Computed values

r2SCAN meta-GGA run on NiPS (Pmn21) finished: ε2 at 0.5 eV excluding the intraband (Drude) term = 50, ε2 at 0.75 eV excluding the intraband (Drude) term = 30, ε2 at 1 eV excluding the intraband (Drude) term = 19, ε2 at 1.25 eV excluding the intraband (Drude) term = 17, ε2 at 1.5 eV excluding the intraband (Drude) term = 13, ε2 at 2 eV excluding the intraband (Drude) term = 9.8
r2SCAN meta-GGA run on BaPd2Ge (Pmmn) finished: magnitude of the Pd quadrupole coupling constant = 205 MHz, highest nuclear quadrupole resonance frequency of palladium = 61.3 MHz, Ge-site Vzz = 5.38 ×10²¹ V/m², ηQ(Ge) = 0.26, magnitude of the Ge quadrupole coupling constant = 25.5 MHz, highest nuclear quadrupole resonance frequency of germanium = 4.23 MHz